First-principles data

non-crystalline In-Ga oxide of metal composition In:Ga = 1:5, O atom (bonded to 1 In and 2 Ga; 2.96 Å from the defect) at an O vacancy (charge 0; the missing O was bonded to 3 Ga; nearest metals Ga at 1.4 Å, Ga at 1.7 Å, Ga at 2.8 Å, Ga at 3.1 Å and Ga at 3.3 Å) by r2SCAN meta-GGA (remark: not checked against measurements; a learned potential made the glass; includes a lasting rearrangement of the glass; with the core hole its sign may differ) → initial-state O 1s core-level binding energy shift relative to the O average in the defect-free film -0.17 eV, O 1s BE shift (initial state only, same atom, defective minus pristine) -0.14 eV
a-InGaZnO4, O atom (bonded to 1 In, 1 Ga and 1 Zn; 3.06 Å from the defect) (the higher in shift of 2 such) at an O vacancy holding one H (charge -1; as H on metal; the missing O was bonded to 2 In and 2 Zn; nearest metals Zn at 1.8 Å, Zn at 2.0 Å, In at 2.1 Å, In at 2.6 Å and Zn at 3.8 Å) by r2SCAN meta-GGA (remark: not checked against measurements; a learned potential made the glass; it may ionize in a larger cell; metals trap two of the electrons, and in HSE06 such forms are almost never as stable as charge +1; without the cell's charged background, about 0.2 eV higher per unit of positive charge; with the core hole its sign may differ) → initial-state O 1s core-level binding energy shift relative to the O average in the defect-free film -0.11 eV, O 1s BE shift (initial state only, same atom, defective minus pristine) 0.22 eV
non-crystalline In-Zn oxide of metal composition In:Zn = 5:1, O atom (bonded to 3 In; 3.39 Å from the defect) at interstitial H (charge -1; as a hydroxyl; nearest metals Zn at 2.5 Å, In at 2.6 Å, In at 2.6 Å, In at 2.7 Å and In at 3.1 Å) by r2SCAN meta-GGA (remark: not checked against measurements; a learned potential made the glass; it may ionize in a larger cell; metals trap two of the electrons, and in HSE06 such forms are almost never as stable as charge +1; includes a lasting rearrangement of the glass; without the cell's charged background, about 0.2 eV higher per unit of positive charge; with the core hole its sign may differ) → initial-state O 1s core-level binding energy shift relative to the O average in the defect-free film -0.03 eV, O 1s BE shift (initial state only, same atom, defective minus pristine) -0.46 eV
a-Ga2O3, O atom (bonded to 3 Ga; 3.00 Å from the defect) at an O vacancy (charge +2; the missing O was bonded to 4 Ga; nearest metals Ga at 2.1 Å, Ga at 2.1 Å, Ga at 2.3 Å, Ga at 2.4 Å and Ga at 3.1 Å) by r2SCAN meta-GGA (remark: not checked against measurements; a learned potential made the glass; without the cell's charged background, about 0.2 eV higher per unit of positive charge; with the core hole its sign may differ) → initial-state O 1s core-level binding energy shift relative to the O average in the defect-free film 0.29 eV, O 1s BE shift (initial state only, same atom, defective minus pristine) 0.34 eV
amorphous In-Ga-Zn oxide (In:Ga:Zn = 1:4:1), O atom (bonded to 3 Ga; 2.48 Å from the defect) at interstitial H (charge -1; as H on metal; nearest metals Ga at 1.7 Å, Ga at 1.8 Å, Ga at 2.6 Å, Zn at 2.7 Å and In at 3.1 Å) by r2SCAN meta-GGA (remark: not checked against measurements; a learned potential made the glass; usually not the lowest form at this charge; without the cell's charged background, about 0.2 eV higher per unit of positive charge; with the core hole its sign may differ) → initial-state O 1s core-level binding energy shift relative to the O average in the defect-free film 0.21 eV, O 1s BE shift (initial state only, same atom, defective minus pristine) -0.08 eV
amorphous In-Ga-Zn oxide (In:Ga:Zn = 2:3:1), O atom (neighbours Ga at 1.91 Å (which has 4 O), Ga at 2.12 Å (4 O), In at 2.15 Å (5 O), In at 2.57 Å (6 O); 2.4 Å from the defect) at an O vacancy (charge 0; the missing O was bonded to 2 In and 2 Ga; nearest metals In at 1.9 Å, Ga at 1.9 Å, Ga at 2.4 Å, In at 2.4 Å and In at 3.6 Å) by r2SCAN meta-GGA (remark: not checked against measurements; a learned potential made the glass; with the core hole its sign may differ) → initial-state O 1s core-level binding energy shift relative to the O average in the defect-free film 0.74 eV, O 1s BE shift (initial state only, same atom, defective minus pristine) 0.28 eV
non-crystalline In-Ga oxide of metal composition In:Ga = 2:1, O atom (bonded to 2 In and 2 Ga; 3.90 Å from the defect) at an O vacancy holding one H (charge -1; as H on metal; the missing O was bonded to 1 In and 2 Ga; nearest metals In at 1.7 Å, Ga at 1.9 Å, Ga at 2.4 Å, In at 3.2 Å and Ga at 3.4 Å) by r2SCAN meta-GGA (remark: not checked against measurements; a learned potential made the glass; it may ionize in a larger cell; metals trap two of the electrons, and in HSE06 such forms are almost never as stable as charge +1; without the cell's charged background, about 0.2 eV higher per unit of positive charge; with the core hole its sign may differ) → initial-state O 1s core-level binding energy shift relative to the O average in the defect-free film 0.61 eV, O 1s BE shift (initial state only, same atom, defective minus pristine) -0.26 eV
amorphous In-Ga-Zn oxide (In:Ga:Zn = 1:3:6), O atom (bonded to 2 Ga and 1 Zn; 2.92 Å from the defect) at an O vacancy (charge 0; the missing O was bonded to 1 Ga and 3 Zn; nearest metals Zn at 1.4 Å, Ga at 1.6 Å, Zn at 2.4 Å, Zn at 2.6 Å and Zn at 3.3 Å) by r2SCAN meta-GGA (remark: not checked against measurements; a learned potential made the glass; includes a lasting rearrangement of the glass; with the core hole its sign may differ) → initial-state O 1s core-level binding energy shift relative to the O average in the defect-free film -0.35 eV, O 1s BE shift (initial state only, same atom, defective minus pristine) -0.22 eV
amorphous In-Ga oxide (In:Ga = 1:1), O atom (bonded to 3 In and 1 Ga; 3.24 Å from the defect) at an O vacancy holding one H (charge -1; as H on metal; the missing O was bonded to 2 In and 2 Ga; nearest metals Ga at 1.9 Å, In at 2.1 Å, In at 2.2 Å, Ga at 2.3 Å and Ga at 3.6 Å) by r2SCAN meta-GGA (remark: not checked against measurements; a learned potential made the glass; metals trap two of the electrons, and in HSE06 such forms are almost never as stable as charge +1; without the cell's charged background, about 0.2 eV higher per unit of positive charge; with the core hole its sign may differ) → initial-state O 1s core-level binding energy shift relative to the O average in the defect-free film -0.03 eV, O 1s BE shift (initial state only, same atom, defective minus pristine) 0.10 eV
non-crystalline In-Ga oxide of metal composition In:Ga = 1:2, O atom (bonded to 2 In and 1 Ga; 2.94 Å from the defect) at an O vacancy holding two H (charge 0; as two H on metals; the missing O was bonded to 1 In and 2 Ga; nearest metals Ga at 2.0 Å, Ga at 2.2 Å, In at 2.3 Å, Ga at 2.8 Å and Ga at 3.5 Å) by r2SCAN meta-GGA (remark: not checked against measurements; a learned potential made the glass; with the core hole its sign may differ) → initial-state O 1s core-level binding energy shift relative to the O average in the defect-free film -0.37 eV, O 1s BE shift (initial state only, same atom, defective minus pristine) 0.11 eV
non-crystalline Ga-Zn oxide of metal composition Ga:Zn = 5:1, O atom (bonded to 3 Ga; 3.68 Å from the defect) at an O vacancy holding two H (charge +2; as one H on metal and a hydroxyl; the missing O was bonded to 3 Ga; nearest metals Ga at 1.8 Å, Ga at 1.8 Å, Ga at 2.5 Å, Ga at 3.3 Å and Ga at 3.4 Å) by r2SCAN meta-GGA (remark: not checked against measurements; a learned potential made the glass; without the cell's charged background, about 0.2 eV higher per unit of positive charge; with the core hole its sign may differ) → initial-state O 1s core-level binding energy shift relative to the O average in the defect-free film -0.21 eV, O 1s BE shift (initial state only, same atom, defective minus pristine) 0.18 eV
non-crystalline Ga-Zn oxide of metal composition Ga:Zn = 1:1, O atom (bonded to 1 Ga and 2 Zn; 3.06 Å from the defect) at interstitial H (charge -1; as H on metal; nearest metals Zn at 1.7 Å, Zn at 1.7 Å, Zn at 3.2 Å, Ga at 3.3 Å and Ga at 3.3 Å) by r2SCAN meta-GGA (remark: not checked against measurements; a learned potential made the glass; usually not the lowest form at this charge; without the cell's charged background, about 0.2 eV higher per unit of positive charge; with the core hole its sign may differ) → initial-state O 1s core-level binding energy shift relative to the O average in the defect-free film -0.65 eV, O 1s BE shift (initial state only, same atom, defective minus pristine) -0.04 eV
amorphous Ga-Zn oxide (Ga:Zn = 2:1), O atom (neighbours Ga at 1.90 Å (which has 4 O), Ga at 1.90 Å (4 O), Ga at 2.01 Å (5 O), Zn at 2.22 Å (5 O); 2.72 Å from the defect) at an O vacancy (charge +2; the missing O was bonded to 2 Ga and 1 Zn; nearest metals Zn at 2.4 Å, Ga at 2.5 Å, Ga at 2.8 Å, Ga at 2.9 Å and Zn at 3.3 Å) by r2SCAN meta-GGA (remark: not checked against measurements; a learned potential made the glass; without the cell's charged background, about 0.2 eV higher per unit of positive charge; with the core hole its sign may differ) → initial-state O 1s core-level binding energy shift relative to the O average in the defect-free film 0.66 eV, O 1s BE shift (initial state only, same atom, defective minus pristine) 0.42 eV
non-crystalline Ga-Zn oxide of metal composition Ga:Zn = 1:2, O atom (of a hydroxyl; neighbours Ga at 1.89 Å (which has 4 O), Zn at 2.03 Å (4 O); H at 0.969 Å; 0.97 Å from the defect) at interstitial H (charge -1; as a hydroxyl; nearest metals Ga at 2.5 Å, Zn at 2.6 Å, Ga at 2.7 Å, Zn at 2.7 Å and Zn at 2.7 Å) by r2SCAN meta-GGA (remark: not checked against measurements; a learned potential made the glass; metals trap two of the electrons, and in HSE06 such forms are almost never as stable as charge +1; without the cell's charged background, about 0.2 eV higher per unit of positive charge; with the core hole its sign may differ) → initial-state O 1s core-level binding energy shift relative to the O average in the defect-free film 0.62 eV, O 1s BE shift (initial state only, same atom, defective minus pristine) 1.11 eV
non-crystalline In-Zn oxide of metal composition In:Zn = 1:2, O atom (neighbours Zn at 1.96 Å (which has 4 O), In at 2.15 Å (5 O), In at 2.15 Å (4 O), Zn at 2.21 Å (5 O); 2.2 Å from the defect) at an O vacancy (charge +2; the missing O was bonded to 1 In and 3 Zn; nearest metals Zn at 2.0 Å, Zn at 2.1 Å, Zn at 2.5 Å, In at 2.8 Å and In at 2.9 Å) by r2SCAN meta-GGA (remark: not checked against measurements; a learned potential made the glass; includes a lasting rearrangement of the glass; without the cell's charged background, about 0.2 eV higher per unit of positive charge; with the core hole its sign may differ) → initial-state O 1s core-level binding energy shift relative to the O average in the defect-free film 0.43 eV, O 1s BE shift (initial state only, same atom, defective minus pristine) 0.84 eV
In-Ga-Zn oxide (amorphous, 10:1:1 metal atomic ratio), O atom (bonded to 4 In; 2.99 Å from the defect) at an O vacancy holding one H (charge +1; as H on metal; the missing O was bonded to 4 In; nearest metals In at 2.1 Å, In at 2.1 Å, In at 2.5 Å, In at 2.9 Å and Zn at 3.7 Å) by r2SCAN meta-GGA (remark: not checked against measurements; a learned potential made the glass; without the cell's charged background, about 0.2 eV higher per unit of positive charge; with the core hole its sign may differ) → initial-state O 1s core-level binding energy shift relative to the O average in the defect-free film 0.26 eV, O 1s BE shift (initial state only, same atom, defective minus pristine) 0.21 eV
In-Ga-Zn oxide (amorphous, 1:3:2 metal atomic ratio), O atom (bonded to 2 Ga and 2 Zn; 3.33 Å from the defect) at an O vacancy (charge 0; the missing O was bonded to 2 Ga and 2 Zn; nearest metals Zn at 1.5 Å, Ga at 1.5 Å, Zn at 2.3 Å, Ga at 2.3 Å and Ga at 3.5 Å) by r2SCAN meta-GGA (remark: not checked against measurements; a learned potential made the glass; with the core hole its sign may differ) → initial-state O 1s core-level binding energy shift relative to the O average in the defect-free film 0.16 eV, O 1s BE shift (initial state only, same atom, defective minus pristine) -0.24 eV
In-Ga-Zn oxide (amorphous, 3:2:1 metal atomic ratio), O atom (bonded to 1 In, 2 Ga and 1 Zn; 3.54 Å from the defect) at interstitial H (charge -1; as a hydroxyl; nearest metals Ga at 2.3 Å, Ga at 2.5 Å, In at 2.6 Å, In at 3.1 Å and In at 3.2 Å) by r2SCAN meta-GGA (remark: not checked against measurements; a learned potential made the glass; metals trap two of the electrons, and in HSE06 such forms are almost never as stable as charge +1; includes a lasting rearrangement of the glass; without the cell's charged background, about 0.2 eV higher per unit of positive charge; with the core hole its sign may differ) → initial-state O 1s core-level binding energy shift relative to the O average in the defect-free film -0.04 eV, O 1s BE shift (initial state only, same atom, defective minus pristine) -0.36 eV
In-Ga-Zn oxide (amorphous, 3:1:1 metal atomic ratio), O atom (bonded to 2 In and 1 Zn; 3.52 Å from the defect) at an O vacancy with one H 3.9 Å away (charge -1; as H on metal; the missing O was bonded to 2 In and 1 Zn; the metals nearest to the vacant site are Ga at 1.1 Å, Zn at 1.8 Å, Zn at 2.0 Å, In at 3.3 Å and Zn at 3.4 Å) by r2SCAN meta-GGA (remark: not checked against measurements; a learned potential made the glass; it may ionize in a larger cell; metals trap two of the electrons, and in HSE06 such forms are almost never as stable as charge +1; without the cell's charged background, about 0.2 eV higher per unit of positive charge; with the core hole its sign may differ) → initial-state O 1s core-level binding energy shift relative to the O average in the defect-free film -0.35 eV, O 1s BE shift (initial state only, same atom, defective minus pristine) 0.07 eV
In-Ga-Zn oxide (amorphous, 4:1:1 metal atomic ratio), O atom (bonded to 2 In and 2 Ga; 2.61 Å from the defect) at an O vacancy (charge 0; the missing O was bonded to 3 In; nearest metals In at 1.7 Å, In at 2.1 Å, In at 2.5 Å, In at 3.1 Å and In at 3.1 Å) by r2SCAN meta-GGA (remark: not checked against measurements; a learned potential made the glass; it may ionize in a larger cell; with the core hole its sign may differ) → initial-state O 1s core-level binding energy shift relative to the O average in the defect-free film 0.21 eV, O 1s BE shift (initial state only, same atom, defective minus pristine) 0.37 eV